DD-r2SCANH with spin-orbit coupling run on tetragonal WRb3O4F (I4/mcm, tetragonal) finished: Eg^dir − Eg (DD-r2SCANH) = 0.05 eV
DD-r2SCANH run on orthorhombic potassium orthovanadate (K3VO4) (Pnma, orthorhombic) finished: Eg^dir − Eg (DD-r2SCANH) = 0.00 eV